Computed values

[r2SCAN molecular dynamics] pristine Cu(111) after an uptake of 4.6 I atoms nm⁻², recoil ejection of CuI from the surface, kick along the outward normal to the group CuI as a whole with ligands that it shared with its neighbours, which has 9 Cu-Cu and 2 I-Cu bonds to the surface and whose Cu lies 2.22 Å below the highest atom, 0.66 nm² cell at 0 K, one trajectory after a recoil of 6.109 eV: kinetic energy of the CuI centre-of-mass motion normal to the surface after 190.18 fs = 1.90 eV, kinetic energy of the CuI centre-of-mass motion normal to the surface after 226.05 fs = 1.65 eV, kinetic energy of the CuI centre-of-mass motion normal to the surface after 261.74 fs = 1.43 eV, kinetic energy of the CuI centre-of-mass motion normal to the surface after 309.57 fs = 1.09 eV, kinetic energy of the CuI centre-of-mass motion normal to the surface after 363.38 fs = 0.66 eV, kinetic energy of the CuI centre-of-mass motion normal to the surface after 429.15 fs = 0.34 eV